Computed values

Pbcn-phase HfO₂ supercell with 3.12 Gd and 3.12 Sc substituents per 100 cation sites and 1.56 charge-compensating vacancies per 100 O sites, relaxed lattice parameters and positions (zero stress), one Hf₃₀GdScO₆₃ SQS, no configurational averaging
functional: PBEsol
remark: not checked against measurements; 4f levels left out
computed band gap (counting any defect levels): 3.6 eV